Within r2SCAN+rVV10, a substrate-free HfO2 film with a thickness of 8 cation layers, cut parallel to the (001) plane of the polar Pca21 crystal (polar axis along c, uptake of 2 H2O per face per 26 Å² cell, face polarity as cut) (remark: not checked against measurements; the film left that phase as it relaxed, and what it became depends on the search) is found to have an average net cation charge from Bader analysis in cation layer 7, counted from the face with positive bound charge of 2.65 e and an average net cation charge from Bader analysis in cation layer 8, counted from the face with positive bound charge of 2.67 e.